Simulation summary

compound; symmetry; system; method; remark; result
LaAgCdAs2; P3m1; -; r2SCAN; -; hole effective mass mh* harmonically averaged over directions 0.203 m₀
CdSb₂; Pna2₁; -; rev-vdW-DF2; -; average electron effective mass 0.11 m₀
Pb2HgZn3O6; P3m1; -; MS2; doubtful: it includes the strain energy of another functional's geometry; E_f -1.00 eV per atom
hexagonal Sb₂Te; P3̄m1; uniaxially strained by +1.6% along [11̄00], zero transverse strain; TM; -; DOS within ~0.2 eV of EF 0.069 states/eV per atom
MoMgZn₂; P4/mmm; -; PET-OMat-S (machine-learned potential); -; B0 87 GPa
MnNi₂Al; Fm3̄m; -; PBEsol; -; "DOS within ~0.2 eV of EF 0.671 states/eV per atom; mean Fermi velocity ⟨vF⟩ 4.211 10⁵ m/s; spin polarisation near the Fermi level -32.25 %; largest on-site spin moment 3.250 μ_B"
BaHN; Pnma; -; r2SCAN+D3(BJ); -; calculated band-gap energy 1.92 eV
Ta2TiMoP4; P3m1; -; PBEsol; -; lowest q = 0 optical phonon frequency ν_opt (minus sign if imaginary) 107.9 cm⁻¹
Sc₄InSnC₂; P6̄m2; -; HSE12s; -; DOS within ~0.2 eV of EF 0.202 states/eV per atom
CaZrSb₂; R3m; -; r2SCAN; -; mean atomic volume 28.7 Å³ per atom
TiTaSi₃C₅; P3m1; -; MS2; -; DOS within ~0.2 eV of EF 0.376 states/eV per atom
Sc₃In₃GaN₇; R3m; under biaxial strain of +0.5% in the (0001) plane; r2SCAN; -; static dielectric constant κ 55.2